formula; symmetry; theory; remark; result
Mg2Rh4InSn; P4/mmm; r²SCAN; -; "closest Mg–Rh contact distance 2.71 angstrom; closest Rh–Sn contact distance 2.71 angstrom; closest Rh–In contact distance 2.74 angstrom"
LiVO2(IO3)2; P2_1/c; r²SCAN; -; "rate of change of the band gap with pressure -61.9 meV/GPa; calculated dE_g/d ln V 2.57 eV; calculated hydrostatic deformation potential of the lowest direct gap (dE/d ln V) 2.50 eV; K 41.5 GPa"
K3Y2ScS6; C2/m; r2SCAN+rVV10; -; "electron DOS mass mde 1.5 m_0; Nc at 300 K 4.7e+19 cm^-3; energy separation to the next conduction band 0.29 eV; mh* 0.85 m_0; hole density-of-states effective mass 1.6 m_0; NV (300 K) 5.2e+19 cm^-3"
CsTl2MnBr8; P2/m; r2SCAN+U+rVV10; -; "saturation magnetisation μ_0M_s 0.097 T; spin polarization P at the Fermi energy 79 %"
CsGdZnSe3; Cmcm; r2SCAN+rVV10; -; "Gd quadrupolar coupling constant CQ (absolute value) 177 MHz; highest NQR transition frequency for Gd 89.4 MHz; principal EFG component Vzz at the Zn site -3.94 ×10²¹ V/m²; electric field gradient asymmetry η at the zinc nucleus 0.17; Zn quadrupolar coupling constant CQ (absolute value) 11.6 MHz; highest NQR transition frequency for Zn 3.47 MHz"
TiSnSe3; Pnma; r2SCAN+rVV10; -; "energy above the convex hull 15 meV per atom; crystal binding energy relative to isolated atoms 4.26 eV per atom; mass per unit volume 5.45 g/cc; DFT+SOC formation energy -0.955 eV per atom"
LaFeSi2; Cmcm; r²SCAN; -; "N_5d(EF) of La in states/(eV·La atom) 0.33; N_4f(EF) of La in states/(eV·La atom) 0.066; N_3d(EF) of Fe in states/(eV·Fe atom) 0.73; N_3p(EF) of Si in states/(eV·Si atom) 0.13"
Na3La2TmTe6; C2/m; r2SCAN+rVV10; -; mean atomic volume 32.9 Å³/atom
MoCrNi2; I4/mmm; r²SCAN; -; "Cr quadrupolar coupling constant CQ (absolute value) 0.817 MHz; highest NQR transition frequency for Cr 0.409 MHz; principal EFG component Vzz at the Ni site 0.03 ×10²¹ V/m²"
C14H18N3OP; Cmc2_1; r2SCAN+rVV10; -; "C 2p electron count per atom (filled states) 2.9; centre of gravity of the occupied C 2p states with respect to the top of the valence band -4.99 eV; H 1s electron count per atom (filled states) 0.7; centre of gravity of the occupied H 1s states with respect to the top of the valence band -5.93 eV; P 3p electron count per atom (filled states) 1.3; centre of gravity of the occupied P 3p states with respect to the top of the valence band -6.78 eV"
Sc2SnS; R-3m; r²SCAN; -; "C_abs/V of a small sphere in water (400–700 nm) 22 μm²/μm³; C_abs/V of a small sphere in water (700–1350 nm) 4.7 μm²/μm³"
ZrNiIr; Imma; r²SCAN; -; calculated band gap Eg 0.00 eV
BaSc4Zn5; P4/mmm; r²SCAN; -; "C_abs/V of a small sphere in water (400–700 nm) 19 μm²/μm³; C_abs/V of a small sphere in water (700–1350 nm) 7.3 μm²/μm³"
ScMgAgSn; Pmmm; r²SCAN; metallic, and in good metals electrons carry most of the heat; "Pugh ratio (K/G) 1.91; longitudinal sound velocity 4.52 km/s; shear-wave speed cs 2.51 km/s; average speed of sound 2.79 km/s; Debye temperature θD 303 K; minimal lattice thermal conductivity (k_min) 0.71 W/m·K"
SrZnBe2F8; C2/m; r²SCAN; -; r2SCAN band gap without spin-orbit coupling 6.72 eV
MgGa6; P4/nbm; r²SCAN; -; "C11 69.3 GPa; C12 46.4 GPa; C13 52.7 GPa; C33 115 GPa; C44 -0.2 GPa; C66 17.5 GPa"
CaNiSi3; I4mm; r²SCAN; -; "N_3d(EF) of Ca in states/(eV·Ca atom) 0.12; N_3d(EF) of Ni in states/(eV·Ni atom) 0.25; N_3p(EF) of Si in states/(eV·Si atom) 0.23"
Sc6Ru5Al; Immm; r²SCAN; -; resistivity × MFP, worst axis 20.7 ×10⁻¹⁶ Ω m²
ZrGeAs; Pnma; r²SCAN; -; "imaginary part of the interband dielectric function at 0.5 eV 28; imaginary part of the interband dielectric function at 0.75 eV 25; imaginary part of the interband dielectric function at 1 eV 18; imaginary part of the interband dielectric function at 1.25 eV 16; imaginary part of the interband dielectric function at 1.5 eV 14; imaginary part of the interband dielectric function at 2 eV 14"
Ni2Pd4P3; Amm2; r²SCAN; -; density of states at the Fermi energy 0.54 per eV per atom
CsSrCrCl6; P312; r2SCAN+U+rVV10; -; local magnetic moment on Cr 2.75 μB
TiGaSb; P4/nmm; r²SCAN; -; "C_abs/V of a small sphere in water (400–700 nm) 10 μm²/μm³; C_abs/V of a small sphere in water (700–1350 nm) 7.0 μm²/μm³"
La2Rh5GaB2; P4/mbm; r²SCAN; -; mean atomic volume 15.2 Å³/atom
La2Rh4PdGe3; P-4m2; r²SCAN; -; mean atomic volume 18.6 Å³/atom